[ωB97X-D3(BJ)] gaseous TaO(NH2)⁻, doublet, anion of: amidooxotantalum: net atomic charge of tantalum in the Hirshfeld scheme = -0.21 e, net atomic charge of oxygen in the Hirshfeld scheme = -0.52 e, Hirshfeld charge of the amido ligand = -0.27 e, Hirshfeld spin on Ta = 0.99, Hirshfeld spin on O = -0.01, sum of Hirshfeld atomic spin populations over the amido ligand = 0.01
[RPBE] Ti at the Σ3 (111)[1-10] symmetric tilt grain boundary in fcc Al, one solute atom per 0.83 nm² (remark: only its sign in r2SCAN was checked against measurements; may depend on the cell's size): Rice-Wang change in work of separation per solute atom, solute left in its as-cleaved position (negative if embrittling) = 0.50 eV
[LAK on r2SCAN geometries] amorphous In-Ga-Zn oxide (In:Ga:Zn = 3:1:1), O atom (bonded to 2 In and 1 Zn; 2.14 Å from the defect) at interstitial H (charge +1; as a hydroxyl; nearest metals Ga at 2.5 Å, Zn at 2.6 Å, In at 2.7 Å, In at 2.9 Å and In at 3.1 Å) (remark: such values missed their lab check; a learned potential made the glass): ¹⁷O QCC (C_Q) = 2.74 MHz
[PBE0-D3(BJ)/SMD//B3LYP-D4 with no outer waters] aqueous conversion of [W(OH)4(H2O)2] (distorted octahedral, triplet) to [WO(OH)2(H2O)3] (octahedral, singlet), balanced with H2O(l) (remark: not checked against measurements): standard Gibbs energy change (ΔG°, 25 °C) = 51.4 kJ/mol
[r2SCAN+rVV10//rev-vdW-DF2] the reaction 3 Mo(PF3)6(g) + 2 SiH2Cl2(g) → Mo3Si(s) + SiCl4(g) + 18 PF3(g) + 2 H2(g) (remark: this method missed its lab check, putting depositions too far uphill): reaction energy from total electronic energies = 11.57 eV, Gibbs reaction energy at 200 °C, all gases at 1 bar each = -1.98 eV, Gibbs reaction energy at 300 °C, all gases at 1 bar each = -4.51 eV, Gibbs reaction energy at 400 °C, all gases at 1 bar each = -7.00 eV
[ωB97M-V//r2SCAN+rVV10] a-SiO2 surface, OH coverage 4.1 nm⁻², reaction O-H* + (O)2Hf(C5H5)(NMe2)* → (O)3Hf(C5H5)* + HNMe2 (later ligand exchange; following O-H* + HfCp(NMe2)3 → O-Hf(C5H5)(NMe2)2* + HNMe2 and then O-H* + O-Hf(C5H5)(NMe2)2* → (O)2Hf(C5H5)(NMe2)* + HNMe2; the grafted Hf is bonded to two O of the surface), surface supercell of 1.45 nm² (remark: r2SCAN+rVV10 missed its lab check on barriers; a lower path may exist; may be largely strain; one patch of a glass that a learned potential made): activation energy = 2.35 eV, reverse barrier from the adsorbed products = 3.57 eV
[TASK] V_O near the m-HfO2(001)/a-SiO2 interface, 0.5 Å into the monoclinic HfO2 from interface 2, at a site bonded to 2 Hf + 1 Si (remark: one site in one model; the same calculation in HSE06 missed its lab check): defect level (0/-1) measured from the valence band edge of monoclinic HfO2 = 4.84 eV, defect level (-1/-2) measured from the valence band edge of monoclinic HfO2 = 5.47 eV
[r2SCAN-D4//ωB97X-D3(BJ)] gaseous Ru(iPrCp), name: (isopropylcyclopentadienyl)ruthenium (remark: not checked against measurements; a ground state's spin is unsure): adiabatic EA = 0.68 eV, vertical detachment energy (VDE) of the anion = 0.65 eV
[r2SCAN+rVV10] α-AlF3(01-12) at its fivefold-coordinated site, ligand transfer F* + SiCl2(CH3)2 → Cl* + SiFCl(CH3)2, which hands Cl to a top Al atom (originally bonded to 5 F), cell area 1.92 nm² (remark: the ligand ends on another atom): Cl-Al distance in the product between the atoms that were meant to bond = 3.81 Å
[r2SCAN] alpha-Nb2C (Pnma, no. 62), r2SCAN-optimized geometry with lattice parameters b < c < a: ballistic conductance per unit area across the (111) plane = 0.192 ×10¹⁵ S/m²
[RPBE ΔSCF on r2SCAN+rVV10 geometries] bare RuAl (110) substrate, surface Al atom (bonded to 8 Ru and 6 Al; 2.1 Å below the surface's top heavy atom; one of 8 alike) (remark: its lab check passed, but had no case like this): Al 2p3/2 binding energy shift relative to the substrate peak = 0.07 eV
[transition-state theory on RPBE with r2SCAN+rVV10's prefactor] single Cu adatom at an Sn-substituted B-type step of Cu(111), with every second edge atom replaced by Sn (remark: the same calculation in r2SCAN+rVV10 missed its lab check on barriers; the adatom is metastable, as it's lower once it enters or rearranges the surface; the added element's arrangement is assumed; the prefactor is assumed, and may be tenfold off): exchange rate per path for step descent at 25 °C = 6.6e+10 s⁻¹
[RPBE//r2SCAN+rVV10] LiF(100), ligand transfer F* + Al(CH3)3 → CH3* + AlF(CH3)2, which hands CH3 to a top Li atom (originally bonded to 5 F), 1.18 nm² cell (remark: not checked against measurements; the ligand ends on another atom): ΔE_rxn (separated reactants → separated products) = 1.55 eV
[ωB97X-D3(BJ)] gaseous HfCl(OH)⁺, doublet, cation of: chloro(hydroxo)hafnium: net atomic charge of hafnium in the Hirshfeld scheme = 1.11 e, net atomic charge of chlorine in the Hirshfeld scheme = -0.05 e, Hirshfeld charge on the OH ligand = -0.06 e, Hirshfeld spin on Hf = 0.97, Hirshfeld spin on Cl = 0.02, Hirshfeld N_α − N_β for the hydroxo ligand = 0.01
[harmonic transition-state theory on optB88-vdW//rev-vdW-DF2] elementary step CH2CC* + * → CHCC* + H* on Ru(0001) (remark: the same calculation in rev-vdW-DF2 missed its lab check on barriers): log10 of the forward rate constant in s⁻¹ at 200 °C = 5.9, log10 of the forward rate constant in s⁻¹ at 300 °C = 7.1, log10 of the forward rate constant in s⁻¹ at 400 °C = 8.0, log10 of the reverse rate constant in s⁻¹ at 300 °C, per site at unit coverages = 6.8
[r2SCAN molecular dynamics] p(2×2)-reconstructed clean Si(100) with buckled dimers, one impact of a neutral 12 eV He atom, normal incidence, impact parameters 1.79 Å to top-layer Si and 0.84 Å to Si at depth 1.4 Å, slab at 0 K, depth measured from the topmost host atom, positive inward (remark: one trajectory, not a mean): depth coordinate of the projectile at time 0.5 fs = -2.42 Å, depth coordinate of the projectile at time 3.3 fs = -1.77 Å, depth coordinate of the projectile at time 6 fs = -1.12 Å, depth coordinate of the projectile at time 8.9 fs = -0.48 Å, depth coordinate of the projectile at time 11.9 fs = 0.15 Å, depth coordinate of the projectile at time 15.2 fs = 0.74 Å
[HSE06-D3(BJ)//r2SCAN+rVV10] a-Si3N4 surface bearing 4.3 NH2 groups and 4.3 NH groups per nm², reaction NH2* + Hacac → acac* + NH3 (Hacac = acetylacetone (enol)), supercell area of 1.16 nm² (remark: r2SCAN+rVV10 missed its lab check on barriers; a higher saddle may lie on the way; its edge-sharing tetrahedra may be unusually reactive; one patch of a glass that a learned potential made; the slab has a lower form): surface reaction barrier starting from the adsorbed state = 0.87 eV, saddle-point energy relative to the isolated reactants = 0.12 eV
[PBE0-D3(BJ)//ωB97X-D3(BJ)] formation of LiCl⁻ and neutral LiCl by DEA to gaseous [LiCl]2 (remark: not checked against measurements): thermodynamic energy threshold E_thr at 0 K = 1.50 eV
[B2GP-PLYP-D3(BJ)//ωB97X-D3(BJ)] the gas-phase ion-pair formation e⁻ + Ni(dmamp) → Ni⁻ + dmamp⁺ (rearranged) + e⁻, dmamp: 1-dimethylamino-2-methyl-2-propoxo (remark: not checked against measurements; the double hybrid and the other functionals disagree; spin-contaminated; an electronic state is unsure): thermodynamic energy threshold E_thr at 0 K = 6.31 eV
[optB88-vdW//r2SCAN+rVV10] amorphous Si2N2O (1.7 NH2/nm², 3.4 OH/nm², 3.4 NH/nm²), reaction Mo(CO)6 → Mo(CO)5* + CO, supercell area of 1.18 nm² (remark: r2SCAN+rVV10 missed its lab check on barriers; its edge-sharing tetrahedra may be unusually reactive; one patch of a glass that a learned potential made; the slab has a lower form): surface reaction barrier starting from the adsorbed state = 1.16 eV, saddle-point energy relative to the isolated reactants = 0.42 eV
[r2SCAN+rVV10] polar orthorhombic (Pca21) Hf0.5Zr0.5O2 with Ti on 6.25% of the cation sites, clamped to the polar phase's (111) plane at -1% biaxial strain, in its own lowest orientation, one quasi-random Hf15Zr15Ti2O64 cell: mean Bader charge on Ti atoms = 2.36 e, mean Bader charge on Hf atoms = 2.73 e, mean Bader charge on Zr atoms = 2.69 e, mean Bader charge on O atoms = -1.34 e
[HSE06 ΔSCF on r2SCAN+rVV10 geometries] hydroxylated (-111) face of monoclinic-phase ZrO2 bearing 4.5 bridging OH groups per square nanometer, S atom (in CH3S; bonded to C, and to Zr of the surface; accepting an H bond from O) of reacted MeSH (split into CH3S (on Zr) and H (on O)), adsorbate coverage of 0.75 per nm² (remark: not checked against measurements; other products may be lower): core-level S 2p3/2 binding-energy shift (relative to S bonded to H and C in gaseous MeSH) = -3.46 eV
[scalar-relativistic ωB97M-V] an isolated pair of neutral Cl and Ta atoms, lowest electronic state found, classical scattering by the repulsive part of the potential, by centre-of-mass energy (remark: not checked against measurements): transport cross section at 100 eV = 4.15 Å², transport cross section at 300 eV = 2.56 Å², transport cross section at 1000 eV = 1.35 Å², transport cross section at 3000 eV = 0.698 Å²
[LAK on r2SCAN geometries] a-In–Ga–Zn–O with cation ratio In:Ga:Zn = 1:1:2, Zn atom (bonded to 4 O; 2.87 Å from the defect) at an O vacancy holding one H (charge -1; as H on metal; the missing O was bonded to 1 In and 2 Zn; nearest metals Zn at 1.9 Å, Zn at 2.3 Å, Zn at 2.9 Å, In at 2.9 Å and Zn at 3.3 Å) (remark: such values missed their lab check; a learned potential made the glass; it may ionize in a larger cell; metals trap two of the electrons, and in HSE06 such forms are almost never as stable as charge +1; includes a lasting rearrangement of the glass): C_Q(⁶⁷Zn) = -11.9 MHz
[HSE06] monoclinic Ga2O3, Ir atom occupying a Ga lattice site, 4i Wyckoff site, 6 O neighbours, mean distance 2.00 Å: ZPL position for hole capture by a center of charge 0 = 2.31 eV, reorganisation energy λ for hole capture by a centre of charge 0 = 0.73 eV, mean phonon energy ħω for hole capture at q = 0 = 79 meV, lower limit of the Huang-Rhys parameter for hole capture at q = 0 = 9.3, classical nonradiative hole-trapping barrier (defect charge 0 before capture) = 0.86 eV, vertical emission energy for radiative hole capture by the 0 state = 1.58 eV
[PBE0-D3(BJ) on a saddle from the learned potential OrbMol-v2] the gas-phase ligand exchange WCl6 + BH3 → WHCl5 + BH2Cl (remark: not checked against measurements; DFT didn't confirm this saddle): relative electronic energy of the singlet TS for step 2 of 2 (separated reactants taken as zero) = -40.6 kJ/mol
[r2SCAN with semicore states] a-In–Ga–Zn–O with cation ratio In:Ga:Zn = 2:2:1, Zn atom (bonded to 4 O at 1.98 to 2.09 Å), defect-free, melt-quenched sample 8 (remark: such values missed their lab check; a learned potential made the glass): C_Q(⁶⁷Zn) = 17.1 MHz
[r2SCAN] low-density amorphous InGaZnO4 (4.75 g/cm³), Zn atom (bonded to 4 O; 3.97 Å from the defect) at an O vacancy (charge +2; the missing O was bonded to 1 In and 2 Ga; nearest metals In at 2.5 Å, Ga at 2.6 Å, Ga at 2.8 Å, Zn at 3.3 Å and Zn at 3.3 Å) (remark: not checked against measurements; a learned potential made the glass; without the cell's charged background, about 0.2 eV higher per unit of positive charge; with the core hole its sign may differ): initial-state contribution to the Zn 1s binding energy shift from the average over Zn atoms in the defect-free film = 0.21 eV, initial-state Zn 1s core-level binding energy shift relative to the same atom in the defect-free structure = 0.08 eV
[ωB97M-V//ωB97X-D3(BJ)] fragmentation of the vapor-phase SnCl4(py) complex on electron capture into a SnCl4⁻ ion and a pyridine molecule, py: pyridine (remark: not checked against measurements): thermodynamic energy threshold E_thr at 0 K = -1.77 eV
[RPBE molecular dynamics] bare Mo(110) surface, one impact of a neutral 15 eV Ar atom, incident perpendicular to a 0 K slab, targeted 0.1 Å from the uppermost Mo atom, undeflected path passing 0.10 Å from a top Mo atom and 1.47 Å from one 2.1 Å below the top (remark: not checked against measurements; one trajectory, not a mean): depth of the lowest point of the Ar trajectory below the topmost target atom (negative above it) = -1.55 Å, greatest recoil energy of any of the slab's atoms = 8.45 eV
[rev-vdW-DF2] SiHF(ads) → SiF(ads) + H(ads) on Ni-terminated δ-Ni2Si(100) (axes b < a < c) (remark: this method missed its lab check): forward barrier E_a,fwd, referenced to the adsorbed reactant = 0.24 eV
[BEEF-vdW on rescaled rev-vdW-DF2 geometries] substitutional N at the Al site 4.2 Å below the Al/Ni-terminated NiAl(110) surface, off-site relaxation of N (remark: the same calculation in rev-vdW-DF2 missed its lab check on pure metals): substitution energy of N for Al (N referenced to gas-phase NH3 minus 3/2 H2, Al to solid Al) = 4.44 eV